O<sub>3</sub>SrV (space group #166) was studied in r2SCAN, where its calculated band-gap energy equals 0.00 eV. Within r²SCAN+rVV10, the (100) surface of CaTiN2 (space group Pmmn) (9.0 Å film) is found to have a calculated band-gap energy of 1.64 eV. Within HISS, the (11-20) surface of LaZnPS (space group R-3m) (4.3 Å film) is found to have a calculated band-gap energy of 2.73 eV. Within DSH, CaGe<sub>4</sub>O<sub>10</sub>Sr (space group #1) is found to have a calculated band-gap energy of 5.87 eV. The (110) surface of V3W2Al (space group P4/mmm) (8.8 Å film) was studied in PBEsol, where its calculated band-gap energy equals 0.00 eV. A (100) slab of Al<sub>2</sub>LaSc<sub>2</sub> (space group #127) (d<sub>slab</sub> = 8.5 Å) was studied in r2SCAN, where its calculated band-gap energy equals 0.00 eV. Within vdW-DF-C09, cubic spinel zinc germanate (space group #227) is found to have a calculated band-gap energy of 1.32 eV. Experimentally, Zn2GeO4 (R-3) has a band gap of 4.68 eV. Within HSE06, a (0001) film of Co (about 10 Å thick) is found to have a calculated band-gap energy of 0.00 eV. The (100) surface of LaFeSi2 (space group Cmcm) (4.1 Å film) was studied in HSE06, where its calculated band-gap energy equals 0.00 eV. Within PBEsol, Nb<sub>3</sub>TaZn<sub>12</sub> (space group #187) is found to have a calculated band-gap energy of 0.00 eV. Within r²SCAN+SOC, the (110) surface of Pt3AuZn4 (space group P4/mmm) (4.0 Å film) is found to have a calculated band-gap energy of 0.00 eV. Within HSEsol, AgLuTe<sub>2</sub> (space group #113) is found to have a calculated band-gap energy of 1.39 eV. Ag<sub>3</sub>Br<sub>6</sub>ClI<sub>2</sub> (space group #12) was studied in r²SCAN+D3(BJ), where its calculated band-gap energy equals 0.59 eV. Within optB88-vdW, a (001)-oriented film of sodium antimony disulfide (NaSbS<sub>2</sub>) (thickness ~11 Å, Ag replacing the outermost Na atoms) is found to have a calculated band-gap energy of 0.36 eV. A (100) slab of HgTe<sub>3</sub>Zn<sub>2</sub> (space group #119) (d<sub>slab</sub> = 4.4 Å) was studied in HSE06, where its calculated band-gap energy equals 2.43 eV. Within HSE06, the (001) surface of ScSeS (space group C2/m) (15.1 Å film) is found to have a calculated band-gap energy of 1.59 eV. Within MS-B86bl, a (100) slab of C<sub>3</sub>Hf<sub>6</sub>N<sub>2</sub>O (space group #12) (d<sub>slab</sub> = 20.5 Å) is found to have a calculated band-gap energy of 0.00 eV. Within HSEsol, a (001) slab of PbTe<sub>2</sub> (space group #205) (d<sub>slab</sub> = 7.6 Å) is found to have a calculated band-gap energy of 1.35 eV. A (111) slab of Pt<sub>3</sub>Rh (space group #221) (d<sub>slab</sub> = 9.0 Å) was studied in v2-sregTM, where its calculated band-gap energy equals 0.00 eV. Within HSE06, a (11-20) slab of Mg<sub>2</sub>SeTe (space group #156) (d<sub>slab</sub> = 13.2 Å) is found to have a calculated band-gap energy of 3.20 eV. A (010) slab of Ca<sub>2</sub>O<sub>4</sub>Zr (space group #55) (d<sub>slab</sub> = 19.6 Å) was studied in LDA, where its calculated band-gap energy equals 3.43 eV. Within HSE06, a (11-20) slab of IrRu (space group #187) (d<sub>slab</sub> = 4.1 Å) is found to have a calculated band-gap energy of 0.00 eV. BaMnSe<sub>6</sub>SrTi (space group #156) was studied in TM, where its calculated band-gap energy equals 0.00 eV. Within HSE06, a (010) slab of beta-YF3-type gadolinium trifluoride (d<sub>slab</sub> = 10.4 Å) is found to have a calculated band-gap energy of 8.97 eV. When GdF3 (Pnma) is measured, the band gap is 11.0 eV (film).